DFT results

[r2SCAN molecular dynamics] Si(100)-(2×1), with one H on each dimer atom, after 6.8 exchanges per nm² of H for F, one impact of a neutral 25 eV Ar atom, incident along the normal, aimed at a point 0.1 Å from the highest Si atom, on a line that passes 0.59 Å from F 1.5 Å above the top and 0.10 Å from Si at the top, slab at 0 K, depths below the host's highest atom, negative above it (remark: one trajectory, not a mean): potential energy gain after 285.9 fs = 10.33 eV, potential energy gain after 369.9 fs = 10.09 eV